## Zr3SnO8 [P2], (111) surface
r²SCAN results
γ<sub>surf</sub>: 1.39 J m⁻²

## SrTe<sub>3</sub>O<sub>8</sub> [C2/c]
r²SCAN results
max. principal κ<sub>L</sub> (300 K, BTE, r2SCAN): 6.52 W m⁻¹ K⁻¹

## ZrOTe [P4/nmm]
DD-r2SCANH with spin-orbit coupling results
DD-r2SCANH minimum direct gap minus fundamental gap: 0.26 eV

## NaHf4N5 [Immm]
r²SCAN results
enthalpy of formation: -1.73 eV per atom

## Sr<sub>5</sub>Ag<sub>2</sub>O<sub>8</sub> (1 0 1) [I4/mmm]
r²SCAN results
γ<sub>surf</sub>: 0.83 J m⁻²

## BaLaMgRuO<sub>6</sub> [I-4]
r²SCAN results
net magnetic moment μ: 0.00 μ_B/atom

## Cr23C6-type Fe23B6 [Fm-3m]
r2SCAN+DMFT at 600 K with a fixed double counting results
T<sub>vis</sub> of a 10 nm metal film from DMFT: 20 %
paramagnetic gap from the DMFT optics calculation: 0.0 eV
conductivity spectral weight from 0 to 0.5 eV in DMFT, normalised to its band-theory value: 86 %
DMFT absorption coefficient at 5000 nm: 34.7 per μm
DMFT-calculated reflectivity R at λ = 5000 nm: 87 %
DMFT solar absorptance of a flat surface: 33 %

## BiGaTeO<sub>6</sub> [P312]
r²SCAN results
κ<sub>L</sub> along a at room temperature (BTE, r2SCAN): 5.96 W m⁻¹ K⁻¹
lattice thermal conductivity along the b axis at room temperature (BTE, r2SCAN): 5.96 W m⁻¹ K⁻¹
r2SCAN BTE lattice thermal conductivity along c at room temperature: 4.71 W m⁻¹ K⁻¹
phonon mean free path at which the normalized cumulative κ<sub>L</sub> reaches 0.5 (BTE with r2SCAN, T = 300 K): 23.0 nm
isotope-pure κ<sub>ph</sub> at room temperature, averaged over directions (BTE, r2SCAN): 5.57 W m⁻¹ K⁻¹
relative weight of four-phonon processes in the scattering of heat-conducting phonons at room temperature (r2SCAN Boltzmann transport): 8.3 %

## ZnIn<sub>2</sub>SnO<sub>6</sub> [Ibca], temperature: 300
HSE results
κ<sub>ph</sub> at room temperature along the most thermally conductive direction, from the BTE at the HSE06 level: 5.26 W m⁻¹ K⁻¹
mean phonon thermal conductivity κ<sub>ph</sub> at room temperature for isotopically pure material (Boltzmann transport, HSE06): 5.15 W m⁻¹ K⁻¹
4ph share of the total scattering rate of heat-carrying phonons at room temperature (HSE06 phonon BTE): 8.6 %
phonon mean free path at 50% cumulative lattice thermal conductivity at room temperature (BTE, HSE06): 58.9 nm
a-axis lattice thermal conductivity at room temperature (BTE, HSE06): 5.06 W m⁻¹ K⁻¹
HSE06 phonon thermal conductivity in the b direction at room temperature from Boltzmann transport theory: 5.10 W m⁻¹ K⁻¹

## Ti<sub>2</sub>CO (1 0 0) [I4<sub>1</sub>/amd]
r²SCAN results
γ<sub>surf</sub>: 1.53 J m⁻²

## CsGdZnO<sub>3</sub> [Cmcm]
r2SCAN, with HSE06's ε∞ results
low-frequency dielectric constant: 19.2

## B<sub>2</sub>CS [I-42d]
r2SCAN+rVV10 results
enthalpy of formation: -0.26 eV per atom

## PaAs<sub>2</sub> [P4/nmm]
r2SCAN+rVV10 results
enthalpy of formation: -1.07 eV per atom

## Ba<sub>2</sub>Bi [I4/mmm]
G₀W₀@r2SCAN results
quasiparticle band narrowing at the Fermi energy (G₀W₀ on top of r²SCAN): -2 %
r2SCAN+G0W0 occupied QP bandwidth: 3.31 eV
quasiparticle renormalization factor Z at E<sub>F</sub> from G₀W₀ on top of r²SCAN: 0.649

## Ti<sub>2</sub>Si [I4/mcm]
isotropic Eliashberg theory in r2SCAN results
T<sub>c</sub> (isotropic Migdal–Eliashberg): 0.0 K

## Hf<sub>2</sub>Zr<sub>3</sub>Ge<sub>2</sub>Sb<sub>2</sub> [Cmcm]
r2SCAN+rVV10 results
enthalpy of formation: -0.85 eV per atom

## ordered AlSb<sub>0.5</sub>P<sub>0.5</sub> [P-4m2], window: 150 450
HSE results
HSE06 phonon frequency ω of the strongest Raman-active mode with 150 < ω < 450 cm⁻¹: 375 cm-1
absolute Raman efficiency of the dominant line in the 150 to 450 cm⁻¹ window at the HSE06 level: 1545.7 10⁻⁹ per cm and steradian
sum of HSE06 scattering efficiencies of all Raman peaks from 150 to 450 cm⁻¹ excluding longitudinal optical phonons: 2317.4 10⁻⁹ per cm and steradian
area of the dominant Raman band in the 150–450 cm⁻¹ window normalised to the whole-spectrum area, from the HSE06 hybrid functional: 66 %
highest Γ-point phonon frequency without LO–TO splitting (HSE06): 389 cm-1

## beta-MgMoO4 [C2/m]
DD-r2SCANH with spin-orbit coupling results
DD-r2SCANH minimum direct gap minus fundamental gap: 0.05 eV

## PdCrF6 [P-1]
Boltzmann equation in the hybrid HSE06 results
remark: without scattering by spins
HSE06 Boltzmann-transport lattice thermal conductivity anisotropy (highest/lowest direction) at room temperature: 1.67
LTC in the most thermally resistive direction at room temperature from the phonon Boltzmann equation at the HSE06 level: 7.10 W m⁻¹ K⁻¹
directionally averaged HSE06 κ<sub>L</sub> at room temperature: 9.38 W m⁻¹ K⁻¹

## K2LiInAs2 [Cmce]
r²SCAN results
bulk modulus B: 27 GPa

## Dion–Jacobson layered perovskite CsLaNb<sub>2</sub>O<sub>7</sub>
r2SCAN+rVV10 results
rigidity modulus: 50 GPa
elastic modulus (E): 125 GPa

## Hf2Pd3Au [P4mm], no spin
r²SCAN results
mean atomic volume: 17.2 Å^3/atom

## Rb<sub>3</sub>ScV<sub>2</sub>O<sub>8</sub> [P-3m1]
r²SCAN results
mean atomic volume: 16.4 Å^3/atom

## RbAgSn [I4/mmm]
Ziman's formula (on r2SCAN's electron-phonon coupling, with PBEsol's spin-orbit correction) results
temperature coefficient of the phonon-limited resistivity at room temperature (r2SCAN, with any spin-orbit correction): 0.339 % per K

## LaSnO [P4/nmm]
the bands' velocities (r2SCAN, with PBEsol's spin-orbit correction) results
r2SCAN plasma energy including any spin-orbit correction: 4.34 eV

## Pb<sub>4</sub>SnS<sub>5</sub> [I4/mmm]
r2SCANh results
calculated min. direct gap: 0.54 eV
ρ: 7.04 g/cm3
decomposition energy ΔE<sub>d</sub> (compound minus competing phases): 30 meV/atom

## Nd<sub>5</sub>Mg<sub>2</sub> [C2/c]
r²SCAN results
bulk modulus B: 34 GPa

## ThCoC<sub>2</sub> [Amm2]
r²SCAN results
width of the hyperbolic energy window: 0.00 eV
chroma √(a*² + b*²): 2
CIE L*: 72.8
redness (a*): 0.00
CIE b*: 2
smallest principal plasma frequency ħω_p: 2.62 eV

## TaGa [Pnma]
r²SCAN results
net magnetic moment μ: 0.00 μ_B/atom

## Hf<sub>3</sub>SiC [Cmcm], element: C
r2SCAN, harmonic results
1D u<sub>rms</sub>(C) at 298 K (r2SCAN): 0.063 Å

## Hg6Si2O7 [C2/m]
HSE results
calculated min. direct gap: 2.76 eV

## Ag<sub>2</sub>CdSnTe<sub>3</sub>S [Cm]
r²SCAN results
ρ: 5.71 g/cm3
decomposition energy ΔE<sub>d</sub> (compound minus competing phases): 25 meV/atom
cohesive energy: 2.78 eV per atom